First-principles data

When an extra La atom in amorphous Ta3N5 (charge +3, mean over cells' lowest sites) is calculated with DFT (r2SCAN) (remark: this method missed its lab check; a learned potential made the glass), the shortest La–X distance (X = any atom) is 2.39 Å.